| Formula | Space group | Case | lab value | Theory | Remark | Result |
|---|---|---|---|---|---|---|
| MnNiP | No. 129 | - | - | r²SCAN+rVV10 | - | cell volume per atom 12.3 Å^3/atom |
| (100)-oriented Nb4Ti surface | No. 12 | 20.2 Å thick | - | r²SCAN+rVV10 | - | workfunction 3.72 eV |
| VCoNi2Si5 | Imm2 | - | - | PBEsol | - | cell volume per atom 12.9 Å^3/atom |
| Ba2Hf3O8 | C2/m | P substituting for O (site 1 of 3), 1 in 16 | - | mBJ | - | theoretical largest E_g near the Fermi energy 2.075 eV; theoretical occupied-unoccupied gap 1.878 eV |
| (10-10)-oriented CdS3Zn2 surface | No. 157 | 5.8 Å thick | - | BLYP+D3 | - | CBM depth below vacuum 3.11 eV |
| potarite (HgPd) | - | - | - | WC | - | D(E) averaged from about 0.4 eV below to about 0.4 eV above E_F 0.302 states/eV per atom |
| (100)-oriented AgCu2Ni surface | No. 139 | 9.3 Å thick | - | HISS | - | workfunction 4.49 eV |
| PdGaF6 | P-1 | (010) surface, 3.7 Å film | - | r2SCAN | - | mean nearest-neighbor separation 1.861 Å; z_max − z_min of the slab's atomic positions 3.092 Å; shortest interatomic distance d_min 1.760 Å |
| (10-10)-oriented CNb2 surface | No. 164 | 13.5 Å thick | - | r2SCAN | - | workfunction 3.24 eV |
| Al3As6BGa2 | No. 6 | neutral aluminum-site vacancy (site 2 of 3), 24-site supercell | - | HSE06 | - | theoretical largest E_g near the Fermi energy 0.804 eV; theoretical occupied-unoccupied gap 0.000 eV |
| ordered In0.75Ga0.25P0.5As0.5 | No. 160 | substitutional tin impurity at the phosphorus site (site 1 of 4), on 1 of 12 sublattice sites | - | r2SCAN | - | unit cell dimension a 4.181 Å; cell length c 82.56 Å; ⟨d_NN⟩ (dopant site, 4-fold coordination) 2.734 Å; relative change in volume per atom 1.377 % |
| (100)-oriented CaPPd2Si surface | No. 107 | 6.2 Å thick | - | LDA | - | D(E) averaged from about 0.2 eV below to about 0.2 eV above E_F 0.508 states/eV per atom |
| ordered InSe0.75S0.25 | - | neutral indium-site vacancy (site 8 of 8) in a sheet, 32-site supercell | - | PBEsol+D3 | doubtful: the cells may differ in a second way, such as a distortion that only some of them made, so their differences needn't come from the stated change | net spin magnetic moment per cell 0.997 Bohr magnetons; maximum local spin moment 0.278 Bohr magnetons |
| CaF6Mn | No. 225 | substitutional gallium impurity at the manganese site, on 1 of 4 sublattice sites | - | SCAN | doubtful: the moment doesn't fit the electron count, so bands are partly filled on this k-mesh | net spin magnetic moment per cell 9.575 Bohr magnetons; maximum local spin moment 2.639 Bohr magnetons |
| Ni | - | neutral nickel vacancy, 27-atom cell, μ_i = μ_i(pure element) | Ni (fcc, Fm-3m): vacancy formation energy 1.58 eV | PET-OMat-S (machine-learned potential) | - | energy of formation 1.57 eV |
| K2MnI5 | I4mm | (100) surface, 4.2 Å film | - | r²SCAN+rVV10 | - | VBM depth below vacuum 6.02 eV |
| Cu2InSn | Pmmn | (100) surface, 4.1 Å film | - | SevenNet-l3i5 (machine-learned potential) | - | surface formation energy 0.73 J/m2 |
| RuIn2 | P4/mmm | Ag substituting for In, 1 in 16 | - | r2SCAN | - | D(E) averaged from about 0.4 eV below to about 0.4 eV above E_F 0.461 states/eV per atom |
| ordered KYSiSe0.5S3.5 | No. 1 | - | - | r2SCAN | - | cell volume per atom 25.2 Å^3/atom |
| (110)-oriented Ce2Si7 surface | No. 65 | 11.4 Å thick | - | MACE-MPA-0 (machine-learned potential) | - | surface formation energy 0.98 J/m2 |
| (100)-oriented As2CaCu2 surface | No. 129 | 8.2 Å thick | - | r²SCAN+SOC | - | theoretical bandgap 0.00 eV |
| TiRuP | P-62m | (10-10) surface, 10.7 Å film | - | HSE06 | - | D(E) averaged from about 0.2 eV below to about 0.2 eV above E_F 0.453 states/eV per atom |
| CaNi3CuB | P6/mmm | Cd substituting for Cu, 1 in 6 | - | HSE06 | - | D(E) averaged from about 0.4 eV below to about 0.4 eV above E_F 0.255 states/eV per atom |
| InPtZr | No. 216 | neutral platinum on the indium site, 24-atom cell, μ_i = μ_i(pure element) | - | r²SCAN+SOC | - | energy of formation 0.77 eV |
| (10-10)-oriented CuFe2Rh3 surface | No. 164 | 3.6 Å thick | - | PBEsol | - | mean nearest-neighbor separation 2.428 Å; shortest interatomic distance d_min 2.356 Å |
| (100)-oriented AsYZr surface | No. 129 | 8.1 Å thick | - | r2SCAN | - | surface formation energy 1.47 J/m2 |
| CrGeZr | No. 157 | neutral zirconium-site vacancy, 27-site supercell | - | SOGGA | - | D(E) averaged from about 0.4 eV below to about 0.4 eV above E_F 0.769 states/eV per atom; degree of spin polarisation around E_F -5.57 %; net spin magnetic moment per cell 18.02 Bohr magnetons; maximum local spin moment 2.368 Bohr magnetons |
| half-Heusler FeTeTi | - | neutral tellurium on the titanium site, 48-site supercell | - | CAM-B3LYP | - | theoretical largest E_g near the Fermi energy 3.273 eV; theoretical occupied-unoccupied gap 3.273 eV |
| (001)-oriented AlCoRu surface | No. 63 | 4.2 Å thick | - | LDA | doubtful | workfunction 4.91 eV |
| ordered In0.5Al0.5P0.5Sb0.5 | No. 160 | neutral phosphorus-site vacancy (next to 3 Al and 1 In), 32-atom cell, μ_i = μ_i(pure element) | - | SOGGA | doubtful: it includes the strain energy of another functional's geometry | energy of formation 1.68 eV |
| Sr5Al5Sn | P-6m2 | - | - | r2SCAN | - | unit cell dimension a 5.830 Å; cell length c 10.80 Å |
| CoIrLa6Pt2 | No. 146 | substitutional yttrium impurity at the lanthanum site (site 2 of 2), on 1 of 24 sublattice sites | - | AM05 | - | D(E) averaged from about 0.4 eV below to about 0.4 eV above E_F 0.774 states/eV per atom |